First-principles data

Ca2LiGe3Al4 (P-4m2) by rVV10+SOC -> density of states within about 0.2 eV of the Fermi level 0.383 states/eV per atom
HgCdSeTe (Pmm2), Pmm2 order with 67% unlike pairs by Stillinger-Weber (force field) -> volume 30.8 Å³ per atom
GeNbF6 (Fm-3m, #225) by PET-MAD-S 1.6 (machine-learned potential) (remark: without LO-TO splitting) -> top optical phonon 579 cm⁻¹
Ca4SbSe2Cl (I4/mmm, #139) by MACE-MPA-0 (machine-learned potential) -> elastic constant C44 21.03 GPa, Poisson's ratio (Hill average) 0.221, longitudinal speed of sound in a polycrystal 4.599 km/s, transverse speed of sound in a polycrystal 2.751 km/s, elastic Debye temperature 297.6 K